DFT results

| formula | symmetry | system | functional | remark | result |
|---|---|---|---|---|---|
| 2H-MoS2 | - | substitutional W on the Mo site next to substitutional N on the S site (W_Mo–N_S), 2H polytype, at the measured lattice, charge 0, Cs symmetry, local vibrational mode: the highest of 3 | r²SCAN | - | ν_harm(¹⁵N) − ν_harm(¹⁴N) for isotopic substitution of the defect N -18.6 cm⁻¹ |
| zinc-blende GaAs | - | vacant As site next to substitutional C on the As site (Va_As–C_As), charge +2, Cs symmetry, local vibrational mode: the highest of 3, mainly a stretch of Ga-C | r²SCAN | - | harmonic isotope shift ν(¹³C) − ν(¹²C) for substitution of the defect C atom -22.9 cm⁻¹ |
| diamond-cubic Ge | Fd-3m | Si on Ge's site next to interstitial O, at the measured lattice, charge 0, Cs symmetry, local vibrational mode: the highest of 4, shared by the defect's O and Si | r²SCAN | - | change in harmonic wavenumber when the defect's silicon-28 atom is replaced by silicon-30 -7.0 cm⁻¹; isotopic shift in harmonic frequency when the defect's ¹⁶O is replaced by ¹⁸O -45.1 cm⁻¹ |
| alpha-GaN | - | substitutional Si on the Ga site next to substitutional Fe on the Ga site (Si_Ga–Fe_Ga), charge 0, C1 symmetry, local vibrational mode: the 4th highest of 8, mainly a stretch of N-Si | r²SCAN | may lie within the host's longitudinal optical band | change in harmonic wavenumber when the defect's silicon-28 atom is replaced by silicon-30 -4.5 cm⁻¹ |
| α-quartz GeO2 | - | substitutional Si on the Ge site next to substitutional F on the O site (Si_Ge–F_O), charge +1, C1 symmetry, local vibrational mode: the 5th highest of 9, in a phonon gap | r²SCAN | its lab check passed, but had no case like this | change in harmonic wavenumber when the defect's silicon-28 atom is replaced by silicon-30 -7.1 cm⁻¹ |
| orthorhombic HfO2 | Pca21 | H interstitial next to substitutional F on the O site (H_i–F_O), charge -2, at a 3-fold site of O, C1 symmetry, local vibrational mode: the highest of 3 | r²SCAN | - | harmonic frequency shift on replacing the defect's hydrogen with deuterium -498.4 cm⁻¹; ratio of harmonic wavenumbers before and after replacing the H atom in the defect with deuterium 1.404 |
| baddeleyite (ZrO2) | - | O self-interstitial next to substitutional Si on the Zr site (O_i–Si_Zr), charge +1, at a 3-fold site of O, C1 symmetry, local vibrational mode: the only one, mainly a stretch of O-O | r²SCAN | its lab check passed, but had no case like this | isotopic shift in harmonic frequency when the defect's ¹⁶O is replaced by ¹⁸O -29.7 cm⁻¹; isotopic shift in harmonic frequency on substituting ¹⁸O for ¹⁶O at a site 1.35 Å from the defect's O -29.4 cm⁻¹ |
| ZB InP | - | substitutional Mg on the In site next to substitutional Be on the In site (Mg_In–Be_In), charge 0, Cs symmetry, local vibrational mode: the 3rd highest of 11 found about its light atoms | r²SCAN | the defect has a further local mode, which wasn't calculated; further local modes may be missing | harmonic wavenumber shift Δν̃ of the ²⁶Mg-labelled defect relative to the ²⁴Mg defect -7.7 cm⁻¹ |
| 4H-SiC | - | Si on the C site next to substitutional Mg on the Si site (Si_C–Mg_Si), 4H polytype, charge -1, C3v symmetry, local vibrational mode: the 3rd highest of 4, 2-fold degenerate, in a phonon gap | r²SCAN | its lab check passed, but had no case like this | harmonic wavenumber shift Δν̃ of the ²⁶Mg-labelled defect relative to the ²⁴Mg defect -2.9 cm⁻¹ |
| cubic C | Fd-3m | C self-interstitial next to a substitutional Mg dopant (C_i–Mg_C), charge -1, C1 but nearly Cs symmetry, local vibrational mode: the 2nd highest of 2 found about its light atoms, mostly of atoms other than the defect's C | r²SCAN | - | harmonic LVM isotope shift, ¹³C substituted for ¹²C at one nearby C -30.2 cm⁻¹ |
| cubic Y2O3 | - | H interstitial next to substitutional Hf on the Y site (H_i–Hf_Y), charge 0, C1 symmetry, local vibrational mode: the 3rd highest of 3 | r²SCAN | - | harmonic frequency shift on replacing the defect's hydrogen with deuterium -246.3 cm⁻¹; ratio of harmonic wavenumbers before and after replacing the H atom in the defect with deuterium 1.354 |
| HfZrO4 | Pc | N on O's site next to Si on Hf's site, polar orthorhombic phase, Hf and Zr in alternate (001) planes, charge -1, at a 4-fold site of O, C1 symmetry, local vibrational mode: the 2nd highest of 3 | r²SCAN | its lab check passed, but had no case like this | change in harmonic wavenumber when the defect's silicon-28 atom is replaced by silicon-30 -11.2 cm⁻¹; ν_harm(¹⁵N) − ν_harm(¹⁴N) for isotopic substitution of the defect N -1.2 cm⁻¹ |